{"formula": "ZnCd2MgSe4", "sg": "P3m1", "xc": "DFT (LDA)", "directionally averaged hole effective mass (harmonic mean) [m₀]": 0.238}
{"formula": "Cd6SeS5", "sg": "P-62m", "xc": "DFT-r2SCAN", "remark": "doubtful", "directionally averaged hole effective mass (harmonic mean) [m₀]": 0.492}
{"formula": "Sr2SI2", "sg": "R-3m", "xc": "rVV10", "directionally averaged hole effective mass (harmonic mean) [m₀]": 0.608, "arithmetic mean of the Voigt and Reuss shear moduli [GPa]": 11.96, "isotropic Young's modulus in the Voigt–Reuss–Hill (VRH) scheme [GPa]": 30.42, "C11 [GPa]": 46.27, "C12 [GPa]": 13.43}
{"formula": "InLi2Cl3", "sg": "Immm", "xc": "DFT-r2SCAN", "directionally averaged hole effective mass (harmonic mean) [m₀]": 0.755}
{"formula": "TaAu3Te4", "sg": "P-43m", "xc": "DFT-PBEsol", "directionally averaged hole effective mass (harmonic mean) [m₀]": 0.281, "arithmetic mean of the Voigt and Reuss shear moduli [GPa]": 16.91, "isotropic Young's modulus in the Voigt–Reuss–Hill (VRH) scheme [GPa]": 42.70, "C11 [GPa]": 54.82, "C12 [GPa]": 17.55}
{"formula": "GaInScN3", "sg": "P3m1", "xc": "LDA (VWN)", "remark": "doubtful", "directionally averaged hole effective mass (harmonic mean) [m₀]": 0.665}
{"formula": "ZnBeS2", "sg": "P3m1", "xc": "DFT-PBEsol", "directionally averaged hole effective mass (harmonic mean) [m₀]": 0.548, "arithmetic mean of the Voigt and Reuss shear moduli [GPa]": 44.55, "isotropic Young's modulus in the Voigt–Reuss–Hill (VRH) scheme [GPa]": 114.0, "C11 [GPa]": 142.8, "C12 [GPa]": 57.55}
{"formula": "ZrCu4Te4", "sg": "I-42m", "xc": "r2SCAN+SOC", "directionally averaged hole effective mass (harmonic mean) [m₀]": 0.627}
{"formula": "Cu2Ga2Se2TeS", "sg": "C2", "xc": "DFT-PBEsol", "directionally averaged hole effective mass (harmonic mean) [m₀]": 0.147, "arithmetic mean of the Voigt and Reuss shear moduli [GPa]": 31.19, "isotropic Young's modulus in the Voigt–Reuss–Hill (VRH) scheme [GPa]": 81.46, "highest Γ-point phonon frequency of the simulation cell [cm-1]": 317.2, "mixing energy relative to CuGaSeTe and CuGaSeS in the I212121 structure [meV atom⁻¹]": 2.187, "Poisson's ratio from the Hill-averaged bulk and shear moduli": 0.306}
{"formula": "AlNaS2", "sg": "C2/c", "xc": "DFT (LDA)", "remark": "doubtful: it relaxed to a cell whose proportions differ from the given one's by over 8%", "directionally averaged hole effective mass (harmonic mean) [m₀]": 0.644, "arithmetic mean of the Voigt and Reuss shear moduli [GPa]": 17.30, "isotropic Young's modulus in the Voigt–Reuss–Hill (VRH) scheme [GPa]": 43.43, "highest Γ-point phonon frequency of the simulation cell [cm-1]": 500.8, "Poisson's ratio from the Hill-averaged bulk and shear moduli": 0.255, "polycrystalline longitudinal elastic wave velocity vl [km/s]": 4.705}
{"formula": "MoLu2O6", "sg": "I-42m", "xc": "rev-vdW-DF2+U", "remark": "doubtful", "directionally averaged hole effective mass (harmonic mean) [m₀]": 2.025}
{"formula": "wolframite-type gallium tantalate", "xc": "MN15-L", "remark": "doubtful", "directionally averaged hole effective mass (harmonic mean) [m₀]": 1.277}
{"formula": "strontium arsenide", "sg": "P-3m1", "xc": "DFT-HSE06", "remark": "doubtful: it relaxed to a cell whose proportions differ from the given one's by over 8%", "directionally averaged hole effective mass (harmonic mean) [m₀]": 0.450}
{"formula": "ordered Mg0.75Zn0.25O", "sg": "R-3m", "xc": "DFT-PBEsol", "directionally averaged hole effective mass (harmonic mean) [m₀]": 1.103}
{"formula": "SrCuO6I", "sg": "P312", "xc": "DFT-PBEsol", "remark": "doubtful", "directionally averaged hole effective mass (harmonic mean) [m₀]": 3.801}
{"formula": "Sr4Se2BrCl3", "sg": "Cm", "xc": "DFT-r2SCAN", "remark": "doubtful", "directionally averaged hole effective mass (harmonic mean) [m₀]": 1.076}